## LiCuP (space group #129), (001) face
RPBE results
remark: on (001), nearest to P
activation barrier Ea for dissociating gaseous H2 on the surface, calculated with the RPBE functional: 0.93 eV
ETS for H2 dissociation in RPBE: 0.93 eV

## Y8Si11 (space group #187)
r²SCAN results
compression modulus: 73 GPa

## antiperovskite Nd3SnN
r²SCAN results
formation energy from the elements: -1.10 eV/atom

## CuPN2 (space group I-42d), (102) surface
r²SCAN results
E_vac − EF: 5.50 eV